First-principles data

At the WC level, HfSe2 in Pnma (remark: doubtful: it includes the strain energy of another functional's geometry) shows a formation energy of -1.2 eV/atom.